DFT results

Ni at the Σ9 (221)[11̄0] symmetric tilt grain boundary in fcc Rh, substituting for Rh, 4.62 solute atoms per nm²
functional: r2SCAN + Landauer transport
remark: this method missed its lab check on pure metals' clean boundaries; what a magnetic solute adds depends strongly on the functional; the functionals differ on the solute's moment; may not be converged
specific resistance added to the clean boundary's: 0.094 fΩ m²
specific resistance: 0.498 fΩ m²
mean electron reflection probability: 52.9 %
Landauer conductance per area: 1.062 ×10¹⁵ S/m²

Sn in bcc Mo (at the Σ7 (321)[1̄11] STGB), substituting for Mo, 5.38 solute atoms per nm²
functional: r2SCAN + Landauer transport
remark: this method missed its lab check on pure metals' clean boundaries; the solute changed the boundary's structure; may not be converged
specific resistance added to the clean boundary's: 0.346 fΩ m²
specific resistance: 1.11 fΩ m²
mean electron reflection probability: 57.0 %
Landauer conductance per area: 0.5123 ×10¹⁵ S/m²

Si at the Σ13(431)[1̄11] symmetric tilt GB in bcc W, substituting for W, 3.91 solute atoms per nm²
functional: PBEsol + SOC + Landauer transport
remark: the same calculation in r2SCAN missed its lab check on pure metals' clean boundaries; the solute changed the boundary's structure; the functionals differ widely on the added resistance; may not be converged
specific resistance added to the clean boundary's: 0.030 fΩ m²
specific resistance: 1.57 fΩ m²
mean electron reflection probability: 54.8 %
Landauer conductance per area: 0.3479 ×10¹⁵ S/m²

P on the Si sublattice at the (101) twin in C54 TiSi₂, 1.24 solute atoms per nm², with a the shortest axis and c the longest
functional: r2SCAN + Landauer transport
remark: this method missed its lab check on pure metals' clean boundaries; the solute hardly binds there; the solute's site lies off the boundary plane; may not be converged
specific resistance added to the clean boundary's: 0.104 fΩ m²
specific resistance: 1.09 fΩ m²
mean electron reflection probability: 41.1 %
Landauer conductance per area: 0.3789 ×10¹⁵ S/m²

S at the (21-31) twin boundary in hcp Ru, interstitial, 3.21 solute atoms per nm²
functional: r2SCAN + Landauer transport
remark: this method missed its lab check on pure metals' clean boundaries; may not be converged
specific resistance added to the clean boundary's: -0.005 fΩ m²
specific resistance: 0.763 fΩ m²
mean electron reflection probability: 53.6 %
Landauer conductance per area: 0.7025 ×10¹⁵ S/m²

Ti at the Σ5 (001) twist grain boundary in fcc Al, substituting for Al, 2.51 solute atoms per nm²
functional: LAK + Landauer transport
remark: the same calculation in r2SCAN missed its lab check on pure metals' clean boundaries; may not be converged
specific resistance added to the clean boundary's: 0.291 fΩ m²
specific resistance: 0.594 fΩ m²
mean electron reflection probability: 46.0 %
Landauer conductance per area: 0.7754 ×10¹⁵ S/m²

H impurity in the coherent twin boundary (Σ3 [11̄0](111) symmetric tilt) of FCC Ir, interstitial, 3.12 solute atoms per nm²
functional: r2SCAN + Landauer transport
remark: this method missed its lab check on pure metals' clean boundaries; the solute hardly binds there; the solute's site lies off the boundary plane; may not be converged
specific resistance added to the clean boundary's: 0.0132 fΩ m²
specific resistance: 0.111 fΩ m²
mean electron reflection probability: 17.4 %
Landauer conductance per area: 1.564 ×10¹⁵ S/m²

C at the Σ19 (331)[1-10] symmetric tilt grain boundary in fcc Cu, interstitial, 3.59 solute atoms per nm²
functional: LAK + Landauer transport
remark: the same calculation in r2SCAN missed its lab check on pure metals' clean boundaries; may not be converged
specific resistance added to the clean boundary's: 0.153 fΩ m²
specific resistance: 0.417 fΩ m²
mean electron reflection probability: 32.5 %
Landauer conductance per area: 0.7800 ×10¹⁵ S/m²

Ag substituting for Al at the Σ3 (111)[11̄0] symmetric tilt grain boundary in CsCl-type RuAl, 1.62 solute atoms per nm²
functional: r2SCAN + Landauer transport
remark: this method missed its lab check on pure metals' clean boundaries; may not be converged
specific resistance added to the clean boundary's: -0.25 fΩ m²
specific resistance: 1.25 fΩ m²
mean electron reflection probability: 63.5 %
Landauer conductance per area: 0.5067 ×10¹⁵ S/m²

cobalt incorporated on nickel sites at the Σ9 symmetric tilt GB (plane (221), rotation axis [11̄0]) in CsCl-type NiAl, 1.35 solute atoms per nm²
functional: PBEsol + Landauer transport
remark: the same calculation in r2SCAN missed its lab check on pure metals' clean boundaries; a lower structure may exist; the solute hardly binds there; the solute's site lies off the boundary plane; what a magnetic solute adds depends strongly on the functional; the functionals differ on the solute's moment; may not be converged; its magnetic state is unsure
specific resistance added to the clean boundary's: 0 fΩ m²
specific resistance: 1.06 fΩ m²
mean electron reflection probability: 53.0 %
Landauer conductance per area: 0.4997 ×10¹⁵ S/m²

tungsten substituting for Sc at the Σ3 (112)[11̄0] symmetric tilt grain boundary in L1₂ Al₃Sc, 1.22 solute atoms per nm²
functional: LAK + Landauer transport
remark: the same calculation in r2SCAN missed its lab check on pure metals' clean boundaries; may not be converged
specific resistance added to the clean boundary's: 0.26 fΩ m²
specific resistance: 2.04 fΩ m²
mean electron reflection probability: 53.3 %
Landauer conductance per area: 0.2617 ×10¹⁵ S/m²

Sn substituting for Al at the Σ5 (310)[001] symmetric tilt grain boundary in θ-CuAl2, 1.1 solute atoms per nm²
functional: LAK + Landauer transport
remark: the same calculation in r2SCAN missed its lab check on pure metals' clean boundaries; may include another fault beside the boundary; may not be converged
specific resistance added to the clean boundary's: 0.020 fΩ m²
specific resistance: 0.544 fΩ m²
mean electron reflection probability: 33.1 %
Landauer conductance per area: 0.6088 ×10¹⁵ S/m²

Mo_Ni substitutional defect at the (101) twin boundary of MnP-type NiSi, 1.98 solute atoms per nm²
functional: PBEsol + Landauer transport
remark: the same calculation in r2SCAN missed its lab check on pure metals' clean boundaries; a lower structure may exist; the solute changed the boundary's structure; what a magnetic solute adds depends strongly on the functional; the functionals differ on the solute's moment; may not be converged; its magnetic state is unsure
specific resistance added to the clean boundary's: 0.5 fΩ m²
specific resistance: 2.11 fΩ m²
mean electron reflection probability: 57.1 %
Landauer conductance per area: 0.2710 ×10¹⁵ S/m²